1. trigonal MgCd2S2Se (space group No. 156): LDA calculated bandgap 0.98 eV
2. CdCO (space group I212121), +3% biaxial strain in the (001) plane, other dimensions held: PBE E(ε) − E(0) 5.255 meV/atom, half-trace of the in-plane stress tensor (compression negative) 1.518 GPa